DFT results

r²SCAN gives CoIn4 (Im-3m, cubic) a Bader partial charge averaged over Co sites of -0.29 e and a Bader partial charge averaged over In sites of 0.07 e. r2SCAN+rVV10 predicts that Ca2InGaTe5 (Cmc21) has a Bader partial charge averaged over Ca sites of 1.50 e, a Bader partial charge averaged over In sites of 0.90 e, a Bader partial charge averaged over Ga sites of 0.67 e and a Bader partial charge averaged over Te sites of -0.91 e. r2SCAN+rVV10 predicts that Ca3Y2ScTe6 (C2/m) has a Bader partial charge averaged over Ca sites of 1.41 e, a Bader partial charge averaged over Y sites of 1.70 e, a Bader partial charge averaged over Sc sites of 1.55 e and a Bader partial charge averaged over Te sites of -1.53 e. r²SCAN predicts that Ba2LaTaO6 (R-3) has a Bader partial charge averaged over Ba sites of 1.58 e, a Bader partial charge averaged over La sites of 2.10 e, a Bader partial charge averaged over Ta sites of 3.00 e and a Bader partial charge averaged over O sites of -1.38 e. r²SCAN predicts that RaLaAlO4 (P212121) has a Bader partial charge averaged over Ra sites of 1.59 e, a Bader partial charge averaged over La sites of 2.17 e, a Bader partial charge averaged over Al sites of 2.53 e and a Bader partial charge averaged over O sites of -1.57 e. r²SCAN gives K2PdH6 (Fm-3m, cubic) a Bader partial charge averaged over K sites of 0.83 e, a Bader partial charge averaged over Pd sites of 0.17 e and a Bader partial charge averaged over H sites of -0.31 e. r²SCAN predicts that ThHg3 (P63/mmc, hexagonal) has a Bader partial charge averaged over Th sites of 1.82 e and a Bader partial charge averaged over Hg sites of -0.61 e. r²SCAN gives KMgRhF6 (Imma) a Bader partial charge averaged over K sites of 0.94 e, a Bader partial charge averaged over Mg sites of 1.79 e, a Bader partial charge averaged over Rh sites of 1.68 e and a Bader partial charge averaged over F sites of -0.74 e.